DFT results

## a-SiO2 with a surface OH coverage of 4.1 per nm², reaction O-[C6H15Si]* + Ru(EtCp)2 → O-Ru(EtCp)* + [C6H15Si]EtCp (Ru(EtCp)2 = bis(ethylcyclopentadienyl)ruthenium) at a full inhibitor layer of butyl(dimethylamino)dimethylsilane (bound by SiMe2(nBu)(NMe2) + H* → SiC6H15* + C2H7N; 2.1 per nm²), cell footprint 1.45 nm², gas pressure set to 10 Pa
transition-state theory on ωB97M-V//r²SCAN+rVV10 results
remark: not checked against measurements; from a constrained structure, not a true saddle; one patch of a glass that a learned potential made; the final products' energy is unknown; the slab has a lower form; with estimated vibrations
log10 of the net rate per site in s⁻¹, ignoring competing reactions (150 °C): -47.5
log10 of the net rate per site in s⁻¹, ignoring competing reactions (250 °C): -39.1
log10 of the net rate per site in s⁻¹, ignoring competing reactions (350 °C): -33.3